Computed values

near-interface C dangling bond with three Si back-bonds at SiO₂/4H-SiC(112̄0), 0.8 Å into the 4H-SiC from interface 2, total charge 0, reaction: C• + H2 → C-H + H / HSE06 (remark: one path at one site in one model; this method missed its lab check) / energy of the initial state relative to the neutral dangling bond alone and H2 in the gas 0.12 eV / energy of the transition state relative to the neutral dangling bond alone and H2 in the gas 0.99 eV / energy of the final state relative to the neutral dangling bond alone and H2 in the gas 0.31 eV / reaction energy from separated reactants to separated products 0.21 eV
N dangling bond (backed by three Ga) near the interface of Si₃N₄ on the polar faces of GaN, 0.9 Å into the GaN from interface 2, the N face, (000-1), of GaN against Si3N4, total charge 0, reaction: N• + H2 → N-H + H / LC-ωPBE (remark: one path at one site in one model; the released atom ends up bonded, not free; an end point may not be fully relaxed; not checked against measurements) / energy of the initial state relative to the neutral dangling bond alone and H2 in the gas 0.13 eV / reaction energy from separated reactants to separated products -0.46 eV
a Si dangling bond (backed by three O) near the interface of SiO2 on Si(110) (model 2), 3.5 Å into the amorphous SiO2 from interface 1, total charge 0, reaction: Si• + H2 → Si-H + H / RPBE (remark: one path at one site in one model; the same calculation in HSE06 missed its lab check) / energy of the initial state relative to the neutral dangling bond alone and H2 in the gas 0.34 eV / energy of the transition state relative to the neutral dangling bond alone and H2 in the gas 1.09 eV / energy of the final state relative to the neutral dangling bond alone and H2 in the gas 0.92 eV / reaction energy from separated reactants to separated products 0.71 eV